the reaction acac* → CH3C(O)CHC(CH2)O* + H* on Mo(111) (acac: acetylacetonate) was studied in RPBE//rev-vdW-DF2, where its forward activation barrier from the adsorbed reactant equals 0.55 eV.
cyclo-CH2CH2CH2CH2CH2CH2 adsorbed on Rh(211) was studied in rev-vdW-DF2 (remark: this method missed its lab check on binding energies), where its harmonic free energy of adsorption at 10 Pa and 200 °C equals 0.29 eV, its harmonic free energy of adsorption at 10 Pa and 300 °C equals 0.52 eV and its harmonic free energy of adsorption at 10 Pa and 400 °C equals 0.74 eV.
LuCu2Si2 [I4/mmm] (structure optimized with r2SCAN) was studied in LAK, where its product of bulk resistivity and electron mean free path for current along a, with constant mean free path equals 18.2 ×10⁻¹⁶ Ω m², its c-axis ρ₀λ figure of merit in the constant-mean-free-path approximation equals 18.9 ×10⁻¹⁶ Ω m² and its ratio λ/⟨σ⟩ of mean free path to direction-averaged conductivity (constant λ) equals 18.5 ×10⁻¹⁶ Ω m².
the gas-phase reaction SiMe3(NEt2) → SiMe3(NHEt) + C2H4 was studied in CCSD(T)//PBE0-D3(BJ) (remark: not checked against measurements), where its one-step activation enthalpy at 298 K equals 278.3 kJ mol⁻¹.
Within ωB97M-V/C-PCM//B3LYP-D4, F⁻ attack on a Si(CH2SiH3)(OH)2-NHSiH3 cluster representing SiCN with Si–N bond rupture in aqueous medium (3 additional explicit H₂O, etchant at 1 mol L⁻¹, associative reaction path) (remark: this method missed its lab check) is found to have a free energy of the pre-reaction complex with respect to the isolated reactants at 25 °C of 16.2 kJ mol⁻¹, a ΔG of TS1 for Si-F bond formation at 25 °C with respect to the separate reactants of 50.2 kJ mol⁻¹, a relative Gibbs energy of intermediate 1 (adduct, 25 °C, separated reactants = 0) of 36.3 kJ mol⁻¹, a G_rel of the 2nd TS (H transfer, 25 °C, reference: reactants at infinite separation) of 75.3 kJ mol⁻¹, a ΔG(IM2) relative to isolated reactants (adduct, T = 25 °C) of 62.9 kJ mol⁻¹ and a ΔGPC relative to isolated reactants (T = 25 °C) of 3.6 kJ mol⁻¹.
Within DD-PBE0, N_O in a-InGaZnO4 (cooling rate 3 K/ps) (O site originally coordinated by Ga (1.84 Å) and two In (2.06 and 2.12 Å)) (remark: a learned potential made the glass; not checked against measurements, and a related check on crystals missed; a single hole may be bound too weakly; one site in one model) is found to have an effective correlation energy U of 0.32 eV.
Within transition-state theory on optB88-vdW//r2SCAN+rVV10, bis(ethylcyclopentadienyl)ruthenium adsorbed on a full inhibitor layer of acetic acid (bound by AcOH → C2H3O2* + ½ H2; 7.6 per nm²), less one molecule per cell, on bare Ru(0001) (1.57 nm² cell) (remark: not checked against measurements; with estimated vibrations) is found to have a log10 of the first-order rate constant for molecular desorption in s⁻¹ at 150 °C of 10.0, a log10 of the first-order rate constant for molecular desorption in s⁻¹ at 250 °C of 11.6 and a log10 of the first-order rate constant for molecular desorption in s⁻¹ at 350 °C of 12.6.
Within rev-vdW-DF2, Ir(acac)2 adsorbed on Si-terminated IrSi(011) (axes b < a < c) (acac: acetylacetonate) is found to have a sum of net atomic Bader charges over the adsorbate of -1.82 e, an adsorbate-induced work function change, one adsorbate per 1.57 nm² of -1.10 eV and a highest harmonic vibrational frequency of the adsorbate of 3108 1/cm.
The reaction C11H19O2* + H2 → Hthd + H* at a full inhibitor layer of 2,2,6,6-tetramethyl-3,5-heptanedione (enol) (bound by Hthd + OH* → C11H19O2* + H2O; 1.4 per nm²) on a-SiO2 (4.1 OH/nm²) (lateral cell area 1.45 nm², under 10 Pa of gas) was studied in transition-state theory on HSE06-D3(BJ)//r2SCAN+rVV10 (remark: r2SCAN+rVV10 missed its lab check on layers' densities and losses; one patch of a glass that a learned potential made; the reference surface relaxed to a lower form; the slab has a lower form), where its Arrhenius activation energy of the reaction from the adsorbed state at 250 °C equals 1.92 eV, its log10 of the rate constant from the adsorbed state in s⁻¹ at 250 °C equals -7.6, its log10 of the back-reaction rate constant in s⁻¹ at 250 °C equals -0.2, its Ea,des of the gaseous product at 250 °C (Arrhenius) equals 0.84 eV, its log10 of the rate coefficient for desorption of the gaseous product in s⁻¹ at 250 °C equals 9.8 and its base-10 logarithm of the reactive sticking coefficient, 250 °C equals -21.4.
The reaction [CH3S]* + Ru(tmm)(CO)3 → [CH3S]Ru(tmm)(CO)2* + CO (Ru(tmm)(CO)3 = tricarbonyl(trimethylenemethane)ruthenium) at a full inhibitor layer of methanethiol (bound by MeSH → CH3S* + ½ H2; 6.2 per nm²), less one molecule per cell, on clean (100) surface of TiN (1.78 nm² of surface per supercell) was studied in rev-vdW-DF2//r2SCAN+rVV10 (remark: not checked against measurements), where its final-state energy with products adsorbed, relative to reactants at infinite separation equals 1.53 eV and its reaction energy to the fully separated products, referenced to the separated reactants equals 1.34 eV.
An O atom (bonded to 3 In and 1 Zn at 2.02 to 2.33 Å) in amorphous In-Ga-Zn-O (In:Ga:Zn = 4:2:3) (melt-quench model no. 1, without defects) was studied in LAK on r2SCAN geometries (remark: such values missed their lab check; a learned potential made the glass), where its ¹⁷O QCC (C_Q) equals -1.70 MHz.
A Ni(Al) center in alpha-alumina [R-3c] (lowest formation energy configuration for each q) was studied in DD-r2SCAN (remark: the supercell may bias an open shell's anisotropy; not checked against measurements), where its lowest principal value of the force dipole tensor at defect charge q = 0 (positive when it dilates the crystal) equals -0.3 eV, its intermediate principal elastic dipole component, charge 0 (sign convention: positive = expansive) equals 0.0 eV and its largest principal value of the elastic dipole tensor in charge state 0 (positive for lattice expansion) equals 6.6 eV.